Within RPBE at r2SCAN's lattice, a complex of C on the Si site and Mg on the Si site in low quartz (SiO2) (charge -2, C1 symmetry, local vibrational mode: the 2nd highest of 4, mostly of atoms other than the defect's C, in a phonon gap) (remark: its lab check passed, but had no case like this) is found to have an ω_harm of 942 cm^-1.